Simulation summary

formula & space group & system & method & remark & result & measured \\
\hline
orthorhombic MgCdSSe & Pmm2 & - & DFT-PBE & - & Hill-averaged shear modulus G$_H$ 16.92 GPa; E$_{VRH}$ 45.59 GPa; VRH Poisson's ratio 0.347; longitudinal sound velocity v$_l$ (polycrystalline) 4.301 km/s; transverse sound velocity v$_t$ of the polycrystalline aggregate 2.082 km/s & - \\
cubic MgAg$_2$In & Fm-3m & - & DFT-r2SCAN & - & ρ 7.875 g/cm^3; average nearest-neighbor distance 2.897 Å; lattice parameter a 6.689 Å; mean distance between the indium site and the 8 closest atoms 2.897 Å & - \\
orthorhombic TaNbCo$_6$Al$_4$ & Pmm2 & - & DFT-PBE & - & volume per atom 12.8 Å^3/atom & - \\
wurtzite InAs & P63mc & - & GFN1-xTB (tight binding) & - & lowest ω$_{opt}$(Γ) (< 0 if imaginary) 14.95 cm^-1 & - \\
hexagonal ordered Hg$_{0.5}$Zn$_{0.5}$S & P6$_3$mc & - & GW (G0W0@PBE) & - & computed E$_g$ (direct) 1.003 eV & - \\
monoclinic MoCrGe$_2$S$_2$ & P2/m & under biaxial strain of +3% in the (001) plane & DFT-PBEsol & - & net magnetic moment μ 0.00 μB per atom & - \\
orthorhombic triiron carbide (Fe$_3$C) & Pnma & under biaxial strain of -1.5% in the (100) plane & DFT (LDA) & - & net magnetic moment μ 1.33 μB per atom & unstrained Fe3C (cementite, Pnma): saturation moment per atom 1.2 μB (291 K, average per Fe atom at 18 C) \\
trigonal TiWS$_3$Se & P3m1 & under biaxial strain of -0.75% in the (0001) plane & PBE+D3(BJ) & - & volume per atom 18.1 Å^3/atom & - \\
monoclinic InGaO$_3$ & Cm & under uniaxial strain of -2% in the [010] direction & DFT-PBEsol & - & maximum distance from Ga to its first-shell neighbors 2.110 Å; ⟨ε$_⊥$⟩ 0.530 % & - \\
Mn2PtPd2Ni3 & Pmm2 & - & PET-OMat-S (machine-learned potential) & - & volume per atom 13.2 Å^3/atom & - \\
hexagonal Ti$_2$Co$_{12}$P$_7$ & P-6 & - & WC & doubtful: it includes the strain energy of another functional's geometry & formation energy -0.80 eV atom⁻¹ & - \\
GaBNP & P3m1 & on the lattice of AlBNP & WC & - & computed E$_g$ (direct) 0.538 eV & - \\